With r²SCAN, we obtain for La3Au2Zn2Ge4 (Immm) a nearest neighbours (Ge–Ge) of 2.50 Å, a nearest neighbours (Au–Ge) of 2.52 Å, a nearest neighbours (Zn–Ge) of 2.57 Å, a nearest neighbours (La–Au) of 3.27 Å and a nearest neighbours (La–Ge) of 3.31 Å.
With r²SCAN+rVV10, we obtain for K2FeVS4 (Fddd) a nearest neighbours (V–S) of 2.19 Å, a nearest neighbours (Fe–S) of 2.27 Å and a nearest neighbours (K–S) of 3.30 Å.
Calculations on MgRh3 (Imm2) with r²SCAN yield a nearest neighbours (Mg–Rh) of 2.64 Å and a nearest neighbours (Rh–Rh) of 2.67 Å.
With r²SCAN+U, we obtain for Ba4Sn3MoO12 (I4/mmm) a nearest neighbours (Mo–O) of 2.03 Å, a nearest neighbours (Sn–O) of 2.04 Å and a nearest neighbours (Ba–O) of 2.91 Å.
Calculations on U2PuO6 (Immm) with r²SCAN+U yield a nearest neighbours (Pu–O) of 2.36 Å and a nearest neighbours (U–O) of 2.36 Å.
Calculations on Sr2NiRh4Sb3 (P-4m2) with r²SCAN yield a nearest neighbours (Ni–Rh) of 2.56 Å, a nearest neighbours (Rh–Sb) of 2.56 Å and a nearest neighbours (Sr–Rh) of 3.36 Å.
With r²SCAN, we obtain for Ru3Pt5 (P4/mmm) a nearest neighbours (Ru–Pt) of 2.70 Å and a nearest neighbours (Pt–Pt) of 2.73 Å.
Calculations on Ti3CuGa3 (C2/m) with r²SCAN yield a nearest neighbours (Cu–Ga) of 2.40 Å, a nearest neighbours (Ga–Ga) of 2.50 Å, a nearest neighbours (Ti–Ga) of 2.65 Å and a nearest neighbours (Ti–Cu) of 2.68 Å.